Computed values

With DFT (r2SCAN), we obtain for tetragonal Pd7Al2Sn (I4/mmm, No. 139) an average Pd Bader charge of -0.69 e, an average Al Bader charge of 1.98 e and an average Sn Bader charge of 0.85 e.

Calculations on CsTaMoO6 (Imma) with DFT (r2SCAN) yield an average Cs Bader charge of 0.92 e, an average Ta Bader charge of 3.06 e, an average Mo Bader charge of 2.93 e and an average O Bader charge of -1.15 e.

With DFT (r2SCAN), we obtain for NbRuPt (Cmcm) an average Nb Bader charge of 1.36 e, an average Ru Bader charge of -0.37 e and an average Pt Bader charge of -0.99 e.

With DFT (r2SCAN), we obtain for YAuGa (C2/m) an average Y Bader charge of 1.76 e, an average Au Bader charge of -1.45 e and an average Ga Bader charge of -0.31 e.

With DFT (r2SCAN), we obtain for tetragonal NiIrCu2 (P4mm, No. 99) an average Ni Bader charge of 0.16 e, an average Ir Bader charge of -0.32 e and an average Cu Bader charge of 0.08 e.

Calculations on orthorhombic LaCuSn2 (Cmcm, No. 63) with DFT (r2SCAN) yield an average La Bader charge of 1.47 e, an average Cu Bader charge of -0.43 e and an average Sn Bader charge of -0.52 e.

With r²SCAN+rVV10, we obtain for orthorhombic Tl3PaSe4 (Cmmm, No. 65) an average Tl Bader charge of 0.55 e, an average Pa Bader charge of 2.11 e and an average Se Bader charge of -0.94 e.

With DFT (r2SCAN), we obtain for orthorhombic Ca2PdP3 (Fmmm, No. 69) an average Ca Bader charge of 1.44 e, an average Pd Bader charge of -0.63 e and an average P Bader charge of -0.75 e.

With DFT (r2SCAN), we obtain for tetragonal Nb4MoGe3 (I4/mcm, No. 140) an average Nb Bader charge of 0.79 e, an average Mo Bader charge of 0.12 e and an average Ge Bader charge of -1.10 e.

Calculations on monoclinic HfZr3Se6 (C2/m, No. 12) with DFT (r2SCAN) yield an average Hf Bader charge of 1.90 e, an average Zr Bader charge of 1.80 e and an average Se Bader charge of -1.22 e.

With DFT (r2SCAN), we obtain for tetragonal La2RuAg (P4/mmm, No. 123) an average La Bader charge of 1.21 e, an average Ru Bader charge of -1.50 e and an average Ag Bader charge of -0.93 e.

With r²SCAN+rVV10, we obtain for RbAuNpSe3 (Cmcm) an average Rb Bader charge of 0.81 e, an average Au Bader charge of -0.17 e, an average Np Bader charge of 1.88 e and an average Se Bader charge of -0.84 e.